First-principles data

Q: What does vdW-DF-cx give for monoclinic RuSi in No. 12?
A: The mean atomic volume is 14.9 Å³/atom.